Computed values

| Formula | Space group | Method | Result |
|---|---|---|---|
| YRuRh2Ga4 | R-3m | DFT (r2SCAN) | electric field gradient (EFG) V_zz at rhodium nuclei -1.53 ×10²¹ V/m²; EFG asymmetry (Rh) 0.00 |
| trigonal Cu8In3Sn | P3m1, #156 | DFT (r2SCAN) | real part of the dielectric function at 633 nm -21; imaginary part of the dielectric function at 633 nm 21 |
| orthorhombic Ca2Ag3Al | Fmmm, #69 | DFT (r2SCAN) | calcium 3d density of states at the Fermi energy per eV per calcium atom 0.56; silver 4d density of states at the Fermi energy per eV per silver atom 0.052; aluminum 3p density of states at the Fermi energy per eV per aluminum atom 1.44 |
| C10H8Dy2N4O14S | C2/c | r2SCAN+rVV10 shifted to the HSE06 gap | zero-frequency electronic refractive index 1.72; ε_∞ 2.96; index of refraction n for 589 nm light 1.75; long-wavelength birefringence 0.267; birefringence at 589 nm 0.296; Abbe's number 29 |
| orthorhombic Y6CoAs2 | Imm2, #44 | DFT (r2SCAN) | yttrium 4d density of states at the Fermi energy per eV per yttrium atom 0.51; cobalt 3d density of states at the Fermi energy per eV per cobalt atom 0.32; arsenic 4s density of states at the Fermi energy per eV per arsenic atom 0.009; arsenic 4p density of states at the Fermi energy per eV per arsenic atom 0.056 |
| hexagonal LaNi6Si4 | P-6m2, #187 | DFT (r2SCAN) | absorptive part ε_2 of the interband dielectric function averaged from 800 to 2500 nm 33 |
| monoclinic C15H17O4P | P2_1, #4 | r2SCAN+rVV10 shifted to the HSE06 gap | zero-frequency electronic refractive index 1.72; ε_∞ 2.97; index of refraction n for 589 nm light 1.77; long-wavelength birefringence 0.148; birefringence at 589 nm 0.174; Abbe's number 19 |
| triclinic C28H26Cl6N4Pt | P-1, #2 | r2SCAN+rVV10 | cell volume per atom 11.0 Å3/atom |